DFT results

formula & space group & functional & bulk modulus B_0 [GPa] & experiment \\
\hline
TaNbC & P3m1 & r2SCAN & 252 & - \\
Sc2TaNbN4 & #187 & PBE & 268 & - \\
Al3AsSb2 & Imm2 & LDA & 62 & - \\
A15 Nb3Au & - & PBEsol & 206 & - \\
Sn3SiC4 & #215 & PET-MAD-S 1.6 (machine-learned potential) & 160 & - \\
ZrSnGeSiO8 & #2 & rigid-ion Morse (force field) & 255 & - \\
CdHgS2 & P-4m2 & PET-OMAD-S (machine-learned potential) & 59 & - \\
In4AsP3 & #215 & GFN1-xTB (tight binding) & 63 & - \\
Co2FeAl & #123 & EAM (force field) & 139 & - \\
BaSrHf2Pt4Bi4 & R3m & PET-MAD-S 1.6 (machine-learned potential) & 66 & - \\
CdO & Fm-3m & optB88-vdW & 150 & bulk modulus 140 GPa \\
B1 AlN & - & vdW-DF2 & 210 & bulk modulus 221 GPa (rock-salt, high-pressure phase, zero-pressure value, energy-dispersive XRD) \\